DFT results

4H-SiC (space group P63mc), Cl on C's site, 4H polytype, hexagonal (h) C site, charge +3, no free-carrier scattering, 1e20 defects/cm³, averaged over directions | HSE06 (partly with r2SCAN force constants) + T-matrix and Boltzmann transport (remark: the same calculation in r2SCAN missed its lab check on dopants that give free carriers; the defect's scattering is probably a little low; from a small supercell, whose images affect the defect strongly) | lattice thermal conductivity at 200 K: 429 W/(m K) | lattice thermal conductivity at 400 K: 169 W/(m K) | lattice thermal conductivity at 600 K: 112 W/(m K)